{"formula": "LuCoB2", "sg": "Pnma", "xc": "r²SCAN", "net spin moment [Bohr magnetons per atom]": 0.0}
{"formula": "radium lutetium tantalum oxide (Ra₂LuTaO₆)", "sg": "Fm3̄m", "xc": "r²SCAN", "energy released on reacting with solid Si [eV per Si atom]": 0.61, "weight gain in the first step of silicon uptake [%]": 5.7}